Calculated properties

| Formula | System | Theory | Shortest P–C bond length at the defect [Å] |
|---|---|---|---|
| 4H-SiC | pair made of a substitutional phosphorus impurity at the silicon site and a vacant silicon site (PSi–VSi), 4H polytype, charge -1, Cs symmetry | PBEsol at r2SCAN's lattice | 1.702 |